DFT results

Mn2Fe4AlIn5 [I4/mmm] / r²SCAN (remark: doubtful: the cell and its end members may not have kept one structure) / energy relative to the composition-weighted average of MnFe2Al3 and MnFe2In3 in their P4/mmm forms 40.65 meV atom⁻¹